DFT results

Task: estimate the DFT (PBEsol) result for HfTiNb6 (Cmmm) (remark: without LO-TO splitting).
Answer: highest zone-center phonon frequency 209 cm-1

Task: estimate the r2SCAN meta-GGA result for Cu₂InGa (P4/mmm, no. 123) (remark: without LO-TO splitting).
Answer: highest zone-center phonon frequency 169 cm-1

Q: What does r2SCAN meta-GGA give for MgCd₃S₄ (P3m1, no. 156) (uniaxial strain ∥ [0001]: -1.5%) (remark: without LO-TO splitting)?
A: The highest zone-center phonon frequency is 363 cm-1.

Q: What does PET-OMAD-S+D3(BJ) (machine-learned potential) give for NaAuSe (F-43m, no. 216) (remark: without LO-TO splitting)?
A: The highest zone-center phonon frequency is 229 cm-1.

Task: estimate the r2SCAN meta-GGA result for YCuMnGe2 (I-4m2) (-0.75% uniaxial strain along [110]) (remark: without LO-TO splitting).
Answer: highest zone-center phonon frequency 261 cm-1

Q: What does r2SCAN meta-GGA give for Al₃P₂Sb (Imm2, no. 44) (remark: without LO-TO splitting)?
A: The highest zone-center phonon frequency is 433 cm-1.

Q: What does DFT (PBEsol) give for MoIr₃ (P6₃/mmc, no. 194) (biaxially strained by +1.2% in the (11-20) plane) (remark: without LO-TO splitting)?
A: The highest zone-center phonon frequency is 212 cm-1.

Task: estimate the DFT (PBEsol) result for Cs₂Li₃I₅ (C2/m, no. 12) (at p = 2 GPa) (remark: without LO-TO splitting).
Answer: highest zone-center phonon frequency 350 cm-1

Q: What does HSE06+D3(BJ) give for TaSe2 (R-3m) (+1% biaxial strain in the (0001) plane) (remark: without LO-TO splitting)?
A: The highest zone-center phonon frequency is 284 cm-1.

Task: estimate the PET-MAD-S 1.6 (machine-learned potential) result for SnPb₃Ge₄ (P3m1, no. 156) (remark: without LO-TO splitting).
Answer: highest zone-center phonon frequency 245 cm-1

Q: What does PET-OMat-S (machine-learned potential) give for CsKCd₂P₂ (P-3m1, no. 164) (remark: without LO-TO splitting)?
A: The highest zone-center phonon frequency is 252 cm-1.

Task: estimate the HSE06 hybrid DFT result for MoSi2-type Au2Al (I4/mmm) (remark: without LO-TO splitting).
Answer: highest zone-center phonon frequency 198 cm-1